DFT results

Calculations on Co at an interstitial site in alpha-aluminum oxide (R-3c) (charge +2, spin 3/2, about Ci symmetry, nucleus: Co with 6 O at 1.98 to 1.99 Å and 2 Al at 2.25 Å, part of the defect and with the most spin) with HSE06 hybrid DFT yield a Voronoi spin population of the atom of 2.607 electrons, a s-orbital spin population in the atom's PAW sphere of 0.001 electrons, a p-orbital spin population in the atom's PAW sphere of 0.007 electrons and a d contribution to the site's PAW-sphere spin magnetisation of 2.584 electrons.
Calculations on an N vacancy with added H near the interface of Si3N4 on the polar faces of GaN (3.9 Å into the GaN from interface 1, the Ga face, (0001), of GaN against Si3N4) with HSE06 hybrid DFT (remark: one site in one model; not checked against measurements) yield a binding energy (positive if bound) relative to interstitial H 4.9 Å into the GaN, Fermi level at the CBM of GaN of 1.80 eV.
With harmonic transition-state theory on rev-vdW-DF2, we obtain for Mo(NH2)I4*-to-Mo(HI)(NH)I3* conversion on Mo/N-terminated beta-Mo2N(001) (remark: this method missed its lab check on barriers; close to its periodic image, so may depend on the cell's size; only an estimate, as no saddle converged) a log₁₀ of the forward rate constant k_f (s⁻¹) at 200 °C of -3.0, a log₁₀ of the forward rate constant k_f (s⁻¹) at 300 °C of 0.1 and a log₁₀ of the forward rate constant k_f (s⁻¹) at 400 °C of 2.4.
With r2SCAN meta-GGA, we obtain for a vacant O site near the interface of SiO2 on the (001) surface of Si0.75Ge0.25 strained to Si (5.6 Å into the amorphous SiO2 from interface 1, at a site bonded to 2 Si, Fermi level at the VBM of Si0.75Ge0.25, against O2 molecules) (remark: one site in one model; not checked against measurements) a formation energy of the 0 charge state of 5.97 eV.
Calculations on randomly placed Hf atoms on Rh sites in Rh (Fm-3m) (2.9 per 100 lattice sites) with DFT (PBEsol) yield an RMS atomic displacement from lattice sites of 0.03 Å and a largest principal lattice strain in any cell vs. the perfect crystal at the same volume (±2 points) of 0.1 %.
With PBE0-D3(BJ)//ωB97X-D3(BJ) (ωB97X-V for some structures), we obtain for the reaction of ReCl5 with Si2H6 to form Re(SiH3)Cl4 and SiH3Cl in the gas phase (remark: not checked against measurements; a lower saddle may exist; part of the path wasn't followed, so the barrier may be higher; strong spin-orbit coupling is left out) a ΔH‡ (298 K, triplet path, relative to separated reactants) of 66.2 kJ mol⁻¹.
Calculations on a self-supporting film (orientation (10-10), thickness 2.84 nm) of Al3Ni2 (P-3m1) (25 atomic layers, both faces Al-terminated, 300 K, current along [0001]) with RPBE on rescaled r2SCAN geometries (remark: not checked against measurements) yield a Sharvin conductance per width G_Sh/W at a Fermi-level offset of -0.2 eV of 14.8 G₀/nm, a Sharvin conductance per width G_Sh/W at a Fermi-level offset of -0.1 eV of 13.4 G₀/nm, a Sharvin conductance per width G_Sh/W at a Fermi-level offset of +0.1 eV of 13.3 G₀/nm and a Sharvin conductance per width G_Sh/W at a Fermi-level offset of +0.2 eV of 14.4 G₀/nm.
With DD-r2SCAN + one-dimensional multiphonon theory with HSE06 coupling, we obtain for a vacancy on the O sublattice paired with H at an interstitial site in monoclinic hafnia (on the O site with 3 Hf neighbours at a mean 2.08 Å, net spin 1 μB at charge +2 and 0 μB at charge +1, in a metastable form at charge +1) (remark: one charge is never the lowest (negative U); the pair isn't bound at some charges; other routes probably dominate; such values missed their lab check badly, and real capture can be far faster) a direct non-radiative multiphonon capture cross-section for electrons at 300 K, defect initially in charge state +2 of 5.6e-18 cm².
Calculations on interstitial C near the interface of amorphous Al2O3 on amorphous InGaZn4O7 (0.1 Å into the amorphous Al2O3 from interface 2, bonded to 2 O + 1 Zn at charge +3, bonded to 1 Ga + 1 O + 1 Zn at charge 0) with TASK (remark: one site in one model; one charge is only metastable; includes a wider rearrangement of the stack; the defect moves or rebonds away from this site; the same calculation in HSE06 missed its lab check) yield an ε(+2/+1) − E_VBM, a-InGaZn4O7 of 3.63 eV and an ε(+2/0) − E_VBM, a-InGaZn4O7 of 2.86 eV.
With LAK on r2SCAN geometries, we obtain for an In atom (bonded to 5 O and 1 H; to 5 O without the defect; 2.13 Å from the defect) at an O vacancy holding one H (charge -1; as H on metal; the missing O was bonded to 3 In and 1 Ga; nearest metals In at 1.8 Å, Ga at 1.9 Å, In at 2.4 Å, In at 2.8 Å and In at 3.4 Å) in amorphous In-Ga-Zn oxide (In:Ga:Zn = 10:1:1) (remark: such values missed their lab check, which had only other elements; a learned potential made the glass; it may ionize in a larger cell; metals trap two of the electrons, and in HSE06 such forms are almost never as stable as charge +1) a C_Q(¹¹⁵In) of -298 MHz.
Calculations on an additional H atom in a-Ti42C17N41 (in one cell, at the most stable site, with nearby atoms N 1.02, C 2.06, N 2.11 Å away, without zero-point energy) with RPBE on rescaled r2SCAN geometries (remark: not checked against measurements; a learned potential made the glass) yield an energy of solution per solute atom at the most favorable site with respect to gas-phase H2 of -0.23 eV.
Calculations on interstitial N paired with interstitial N in aluminum nitride (charge -1, spin 1/2, about C1 symmetry, nucleus: N with 2 N at 1.33 to 1.43 Å and 2 Al at 1.80 to 2.04 Å, part of the defect, 1.33 Å from the atom with the most spin) with HSE06 hybrid DFT yield an isotropic part of the nitrogen-14 hyperfine tensor of 5.97 MHz, a dipolar hyperfine coupling T of ¹⁴N (A∥ = A_iso + 2T) of 12.5 MHz, a C_Q(¹⁴N) of 4.16 MHz, an EFG asymmetry parameter η of 0.65, a Voronoi spin population of the atom of 0.211 electrons and a s-orbital spin population in the atom's PAW sphere of 0.005 electrons.
Calculations on the reaction W(CO)6 → W(CO)5* + CO* (dissociative adsorption) on unpassivated W(110) surface (1.13 nm² cell) with RPBE//r2SCAN+rVV10 (remark: r2SCAN+rVV10 missed its lab check on barriers; a barrierless path may exist; a higher saddle may lie on the way; a lower path may exist; the saddle covers only a later part of the step; the saddle covers only part of the step) yield an activation energy of the reverse reaction of 0.62 eV.
With r2SCAN+rVV10, we obtain for the band of the Hf-O stretch of O bonded to Hf and Zr (mixed with the Zr-O stretch of O bonded to Hf and Zr; one mode per cell) at the reacting site after the step Zr-O-H* + HfCl4 → Zr-O-HfCl3* + HCl (earlier: ZrCl4 binds at O-H and loses Cl as HCl, then H2O replaces the grafted group's Cl with OH, releasing HCl (three times)) on alpha-cristobalite SiO2 (101) surface carrying 4.9 × 10¹⁴ single silanols/cm² (1.6 nm² cell) (remark: the product may have lower forms; less sure, as it couples to atoms that were held) a share of the assigned vibration in the band of 40 %.
Calculations on non-polar orthorhombic (Pbcn) HfO2 with Sr on 3.12% of the cation sites and W on 3.12% of the cation sites (stress-free, one quasi-random Hf30SrWO64 cell) with r2SCAN+rVV10 (remark: not checked against measurements) yield an energy above the polar orthorhombic phase (Pca2_1) of 47.0 meV per formula unit.
Calculations on Pd adatom at a close-packed Au(100) step with RPBE yield a step-foot site energy referenced to the terrace of -0.127 eV.